Computed values

| formula | space group | method | remark | result |
|---|---|---|---|---|
| YMn₂AlO₈B₂ | Pc | r2SCAN+U shifted to the HSE06 gap | - | long-wavelength limit of the optical refractive index n∞ 1.78; electronic part of the relative permittivity (εel) 3.18; refractive index at 589 nm 1.81; long-wavelength Δn 0.041; birefringence (λ = 589 nm) 0.044; reciprocal dispersive power 52 |
| MnCsBr₂Cl | P4/mmm | r2SCAN+U+rVV10 | - | avg. Bader vol. (Cs) 35.9 Å³; avg. Bader vol. (Mn) 11.9 Å³; avg. Bader vol. (Br) 34.8 Å³; avg. Bader vol. (Cl) 30.2 Å³ |
| EuGa2 | P6/mmm | r2SCAN | metallic, and in good metals electrons carry most of the heat | bulk modulus divided by modulus of rigidity 1.24; longitudinal elastic wave velocity (vl) 3.98 km s⁻¹; sound velocity vT (shear mode) 2.48 km s⁻¹; average elastic wave velocity vm 2.73 km s⁻¹; TD 283 K; amorphous limit of the lattice thermal conductivity 0.60 W/m·K |
| SnRh₂Y₃ | P4/mmm | r2SCAN | - | Sn 5p orbital occupancy per atom 2.9; occupied Sn 5p band centre relative to EF -2.66 eV |
| SnTl₂Te₅ | I4/mcm | r2SCAN+rVV10 | - | V/N 33 Å³ per atom |
| AgTeO₄ | C2/c | HSE06 | - | calculated electronic band gap 1.7 eV |
| Fe₄Nb₄Si₇ | I4/mmm | r2SCAN | - | shear modulus 128 GPa; elastic modulus 315 GPa; Poisson's ratio 0.23; density 6.63 g/cm3; bulk modulus −V(∂P/∂V) 193 GPa; elastic anisotropy index Aᵁ 0.06 |
| SrCaHfSnO6 | F-43m | r2SCAN | - | EFG Vzz (Sr) 0.00 ×10²¹ V/m²; EFG Vzz (Ca) 0.00 ×10²¹ V/m²; EFG Vzz (Hf) 0.00 ×10²¹ V/m²; EFG Vzz (Sn) 0.00 ×10²¹ V/m²; EFG Vzz (O) 3.18 ×10²¹ V/m²; asymmetry parameter of the electric field gradient at O 0.40 |
| BiPd₈Ca₃ | R3m | r2SCAN | - | interband contribution to ε2 at 0.5 eV 75; interband contribution to ε2 at 0.75 eV 47; interband contribution to ε2 at 1 eV 31; interband contribution to ε2 at 1.25 eV 25; interband contribution to ε2 at 1.5 eV 27; interband contribution to ε2 at 2 eV 18 |
| VRa₂Cl₆ | P2₁/c | r2SCAN+U+rVV10 | - | Néel temperature TN 1.6 K; mean-field ordering temperature 3.5 K; Curie–Weiss θ -9.6 K; magnon bandwidth 1.1 meV; maximum magnon velocity 0.85 km s⁻¹ |
| Ni₇Mg | Fm-3m | r2SCAN | - | bulk modulus 181 GPa |
| KPbScCl6 | P-31c | HSE06 | - | calculated electronic band gap 5.1 eV |
| Ag3Bi4S8 | C2/m | r2SCAN | - | avg. Bader vol. (Ag) 18.9 Å³; avg. Bader vol. (Bi) 21.2 Å³; avg. Bader vol. (S) 26.0 Å³ |
| HgCsAsO₄ | P2₁/m | r2SCAN shifted to the HSE06 gap | - | energy at which direct absorption first reaches 1 per micrometre 3.85 eV; calculated onset–gap separation (E_onset − E_gap) 0.60 eV; energy at which direct absorption first reaches 10 per micrometre 4.56 eV; α at 589 nm (direct transitions only) 0.00 per μm; ideal solar conversion efficiency of a 0.5 micron thick PV cell without phonon-assisted absorption 0.5 % |
| SnAg₂EuSe₄ | I222 | r2SCAN+rVV10 | - | Ag 4d orbital occupancy per atom 9.8; centroid of the occupied Ag 4d PDOS (E_VBM = 0) -4.67 eV; Eu 5d orbital occupancy per atom 1.2; Eu 4f orbital occupancy per atom 7.0; centroid of the occupied Eu 4f PDOS (E_VBM = 0) -0.24 eV; Sn 5s orbital occupancy per atom 1.3 |
| Co₂Sr₂O₅ | Pm | r2SCAN+U | - | dNN(Co–O) 1.78 Å; dNN(Sr–O) 2.41 Å |
| RhFeTeO₆ | P4₂nm | r2SCAN+U | - | electron DOS mass mde 0.89 m0; effective density of states for electrons at room temperature 2.1e+19 per cm³; gap to the next-higher conduction band in the same spin channel 0.23 eV; hole effective mass 9.3 m0; DOS effective mass m*_DOS (holes) 8.2 m0; NV (300 K) 5.9e+20 per cm³ |
| Sn₅Mg₉ | R-3 | r2SCAN | - | mean Bader charge on magnesium atoms 1.49 e; mean Bader charge on tin atoms -2.68 e |
| Pu2O(AsO4)2 | C2221 | r2SCAN+U | - | EFG Vzz (As) 5.61 ×10²¹ V/m²; asymmetry parameter of the electric field gradient at As 0.30; magnitude of the As quadrupole coupling constant 42.2 MHz; max. NQR freq. (As) 21.4 MHz |
| Al₃AgZr₁₂ | P4/mmm | r2SCAN | - | volume-normalized absorption cross section of a small nanosphere in water (400–700 nm) 14 μm²/μm³; volume-normalized absorption cross section of a small nanosphere in water (700–1350 nm) 4.0 μm²/μm³ |
| Sn₄Ag₂Y₃ | C2/m | r2SCAN | - | CIE L* 76; a* value 0.00; color parameter b* 0.00; CIELAB chroma 1 |
| IrNa₄SbO₆ | C2 | r2SCAN | - | O 2p orbital occupancy per atom 5.1; centroid of the occupied O 2p PDOS (E_VBM = 0) -4.02 eV |
| Re₂FeBa₄O₁₂ | C2/m | r2SCAN+U | - | highest spin moment in any atom-centred sphere 3.50 μ_B |
| SiAsPo₃ | R-3 | r2SCAN+rVV10 | - | interband contribution to ε2 at 3 eV 19; interband contribution to ε2 at 5 eV 7.3 |